According to WC, LaScO3 (space group I4/mcm) (remark: doubtful: it includes the strain energy of another functional's geometry) has a formation energy of -3.66 eV per atom.
At the r2SCAN level, C$_4$Cr$_3$Hf$_3$ (space group P3m1, No. 156) shows a formation energy of -0.42 eV per atom.